Q: What does RPA (VASP, free layers: 2, k points: 12, layers: 4) give for O/Cu/Cu/Ni(111) at +6% strain?
A: The O adsorption energy from 1/2 to 1 ML is 1.07 eV.

Task: estimate the r2SCAN (VASP, four layers) result for oxygen adsorbed on a single atomic layer of rhodium over osmium on ruthenium (0001).
Answer: O adsorption energy at 1/4 ML -1.96 eV and upright O vibration at 1/4 ML 498 cm⁻¹

Task: estimate the PET-MAD (a learned potential) result for a Σ3(112) GB in Mo with S segregated to the large-volume substitutional site in a 2-fold supercell.
Answer: segregation energy per defect -0.86 eV, boundary energy 0.0200 J/m² and excess volume 0.541 Å

Q: What does CCSD(T) (PySCF, jul-cc-pV(D+d)Z) give for HF attack at the (HO)2Si site of the fluorine-terminated Si2O2 ring?
A: The reaction energy is -1.654 eV.

Q: What does a tunnelling model on HSE06+SOC give for sample 4 of the B-doped amorphous Ti0.50(Si,Ge)0.50 contact on Si0.5Ge0.5 (dopant replacing Si at film site 1, next to 4 Ti and 3 Si)?
A: The log10 of the contact resistivity in Ω cm² is -8.78.

Task: estimate the r2SCAN (our DFT code, on a learned potential's structure, mesh ang: 45.5) result for the Mo Σ3(112) grain boundary.
Answer: boundary energy 0.67 J/m²

Q: What does LDA (CP2K, on a learned potential's structure, mesh ang: 28, transmission mesh ang: 130) give for the second configuration of the (21-30) grain boundary in ruthenium?
A: The specific resistance is 1.040 fΩ m².

Task: estimate the r2SCAN (our DFT code, on a learned potential's structure, mesh ang: 32, spin orbit: True) result for a Σ9(114) W grain boundary with O segregated to interstitial position 1 in a supercell of 2 GB unit cells.
Answer: segregation energy per defect -2.63 eV and boundary energy 1.66 J/m²

Task: estimate the BEEF-vdW (VASP, free layers: 2, layers: 4) result for O on Co(0001) under +1% strain.
Answer: O adsorption energy at 1/4 ML -2.33 eV and change in work function at 1/4 ML 0.85 eV

Task: estimate the HSE06+SOC result for P for Si in plane 3 (site 1, with 3 Ge and 1 Si as neighbours) at a contact of amorphous Ti0.50(Si,Ge)0.50 on Si0.5Ge0.5, sample 7.
Answer: segregation energy from the bulk -0.7 eV and shift of the electron barrier -0.950 eV

Task: estimate the the mean of r2SCAN and BEEF-vdW result for O* on the Pt(111)-supported Rh monolayer with -1.3% applied strain.
Answer: O adsorption energy at 1/4 ML -2.48 eV, O adsorption energy from 1/4 to 1/2 ML -1.93 eV, O adsorption energy from 1/2 to 1 ML -1.29 eV, change in work function at 1/4 ML 0.41 eV, upright O vibration at 1/4 ML 461 cm⁻¹ and energy of swapping the top two layers under oxygen 0.34 eV/atom

Task: estimate the kinetic Monte Carlo on the mean of r2SCAN and BEEF-vdW result for oxygen adsorbed on Ti(0001) after dosing 12 L O2 at 450 K.
Answer: oxygen coverage 0.54 ML